First-principles data

Mo(110) with adsorbed AlF3; detailed balance with unit sticking on optB88-vdW//rev-vdW-DF2 (remark: the same calculation in rev-vdW-DF2 missed its lab check on binding energies); log10 of the rate constant for desorption in s⁻¹ at 200 °C -4.1; log10 of the rate constant for desorption in s⁻¹ at 300 °C -0.6; log10 of the rate constant for desorption in s⁻¹ at 400 °C 1.9